Calculated properties

Calculations on Co3RhPt2Al8 (space group No. 8) with PBEsol yield a heat of formation of -0.71 eV per atom. With r²SCAN+D3(BJ), we obtain for Cs3AuGe4 (space group No. 59) (remark: doubtful: it includes the strain energy of another functional's geometry) a heat of formation of -0.33 eV per atom.